First-principles data

| formula | symmetry | system | functional | quadrupole coupling constant of ⁶⁷Zn [MHz] | Voronoi atomic spin population ρ [electrons] |
|---|---|---|---|---|---|
| wurtzite ZnO | P63mc | N on O's site next to a vacancy of Zn, charge +1, spin 1, about C1 symmetry, nucleus: Zn with 3 O at 1.92 to 1.94 Å and 1 N at 2.16 Å, 2.16 Å from the atom with the most spin | PBEsol on HSE06 geometries | 30.5 | 0.066 |
| monoclinic InGaZnO4 | P2/m, No. 10 | zinc antisite on the indium site (Zn_{In}), Ga and Zn ordered in rows, charge 0, spin 1/2, on the In site with 6 O at a mean 2.19 Å, about C2h symmetry, nucleus: Zn with 4 O at 1.97 to 2.00 Å, 2.0 Å from the atom with the most spin, mean of 4 alike | DD-PBE0 on HSE06 geometries | 6.17 | 0.006 |